Computed values

HSE06 at r2SCAN's lattice gives interstitial C next to interstitial N in diamond cubic Si in Fd-3m (charge 0, Cs symmetry) a mean distance from N to 3 Si neighbours (for the defect's N, 64-site cell, one k-point) of 1.740 Å and a mean distance from C to 3 Si neighbours (for the defect's C, 64-site cell, one k-point) of 1.812 Å.